compound & case & theory & remark & transition-state Cl–H bond length for the bond being broken [angstrom] & magnitude of the TS imaginary frequency with the slab atoms held fixed [cm^-1] & transition-state net Bader charge of the adsorbate [e] & zero-point energy correction to the forward activation energy [eV] \\
\hline
reaction HCl* → Cl* + H* on Si-terminated tetragonal MoSi2(112) precovered with 4.8 Si per nm² & supercell area of 1.24 nm² & rev-vdW-DF2 & - & 1.37 & 31 & -0.11 & -0.01 \\
splitting of chemisorbed HCl into chlorine and hydrogen adatoms on Mo(110) pre-covered by chlorine at 8.0 atoms/nm² & supercell area of 1.12 nm² & rev-vdW-DF2 & the layer rearranges into a higher form than its reference, and a lower one may exist; the saddle is mainly another motion than the bond's breaking & 1.33 & 285 & -0.02 & -0.02 \\